formula & symmetry & case & theory & remark & result \\
\hline
TiHfTaSe6 & Cm, No. 8 & two-dimensional structure, 1 ML & optB88-vdW & doubtful: it includes the strain energy of another functional's geometry & ΔE_f -1.05 eV/atom \\
Pd5HgSe & P4/mmm, No. 123 & - & optB88-vdW & - & DOS within ~0.4 eV of E_F 0.392 states/eV per atom \\
Hf5Pd3 & P4/mmm & - & HSE06 hybrid DFT & - & DOS within ~0.2 eV of E_F 0.545 states/eV per atom \\
Ni2InSn2 & Pmmn, No. 59 & - & DFT (PBEsol) & doubtful & DOS within ~0.2 eV of E_F 0.361 states/eV per atom \\